Simulation summary

When an O atom (of a hydroxyl; neighbours Zn at 1.99 Å (which has 4 O), In at 2.20 Å (6 O), In at 2.27 Å (6 O); H at 1.023 Å; 1.02 Å from the defect) at interstitial H (charge -1; as a hydroxyl; nearest metals Zn at 2.0 Å, In at 2.4 Å, In at 2.7 Å, In at 2.7 Å and In at 3.0 Å) in amorphous In-Zn-O with In:Zn = 1:1 is calculated with LAK on r²SCAN geometries (remark: such values missed their lab check; a learned potential made the glass; metals trap two of the electrons, and in HSE06 such forms are almost never as stable as charge +1; the sign means little, as η is near 1), the oxygen-17 quadrupolar coupling C_Q is 3.42 MHz and the electric-field-gradient (EFG) asymmetry η is 0.97. When Y–Ga co-doped polar o-phase ZrO2 (Pca2_1) with Y on 6.25% and Ga on 6.25% of cation sites, compensated by vacancies on 3.12% of O sites (no applied stress, one quasirandom Zr28Y2Ga2O62 supercell, lowest-energy route found for polarity inversion of 32 f.u., path unconstrained) is calculated with HSE06 on r²SCAN+rVV10 geometries, the computed E_gap (at the transition state) is 4.9 eV. When the reactant complex of the gas-phase protolysis PtCl2(CO)2 + N2H4 → Pt(NH2NH)Cl(CO)2 + HCl (singlet) is calculated with r²SCAN-D4//ωB97X-D3(BJ) (remark: not checked against measurements), the relative enthalpy at 298 K (vs. separated reactants) is -29.4 kJ mol⁻¹. We ran r²SCAN on Be and Hf co-doped wurtzite AlN (4.17% and 4.17% of cation sites, respectively) (zero pressure, one Al44Be2Hf2N48 SQS) (remark: not checked against measurements) and found that its a lattice parameter is 3.120 angstrom and its unit-cell edge c is 4.974 angstrom. We ran r²SCAN on Cl on O's site next to N on O's site in monoclinic ZrO2 (space group P21/c) (in its lowest form at each charge) (remark: the supercell may bias an open shell's anisotropy; unreliable, as a carrier is only weakly bound; not checked against measurements) and found that its dE_f/dε_∥ ((001) biaxial strain, tension positive, charge state -1, EF = E_VBM) is -285 meV/% and its dE_f/dε (uniaxial stress ∥ [100], tensile ε > 0, q = -1, EF = E_VBM) is -60 meV/%. We ran harmonic transition-state theory on optB88-vdW//rev-vdW-DF2 on the reaction Ti(NH2)(HF)F3* → Ti(NH2)F3* + HF* on N/Ti-terminated TiN(100) (remark: the same calculation in rev-vdW-DF2 missed its lab check on barriers; freeing the products takes more than this barrier; a reactant or product has no intact minimum) and found that its log10 of the rate constant of the forward reaction in s⁻¹ at 200 °C is 10.8, its log10 of the rate constant of the forward reaction in s⁻¹ at 300 °C is 11.2 and its log10 of the rate constant of the forward reaction in s⁻¹ at 400 °C is 11.4. We ran r²SCAN+rVV10 on SiMe3(NMe2) adsorbed on bare Cu2O(111) (adsorbed without dissociation, 0.81/nm²) (remark: the surface is metastable, as it has a lower form) and found that its shortest N(adsorbate)-Cu(surface) bond length is 1.97 angstrom, its largest change in Si-N bond length on adsorption is 0.102 angstrom, its largest change in C-N bond length on adsorption is 0.045 angstrom and its largest change in Si-C bond length on adsorption is -0.014 angstrom. We ran rev-vdW-DF2 on one Ga atom replacing one Si atom 4.5 Å under the Si-terminated (111) face of CoSi2 and found that its height h of Ga above the top atoms of the bare surface is -4.51 angstrom, its off-center displacement of Ga is 0.03 angstrom, its minimum Ga–Co interatomic distance is 2.37 angstrom, its minimum Ga–Si interatomic distance is 2.68 angstrom, its q_Bader(Ga) is 0.42 e and its maximum host-atom displacement Δr_max is 0.07 angstrom.